1. Li₂SO (P6₃mc): DFT-LDA heat of formation -1.34 eV atom⁻¹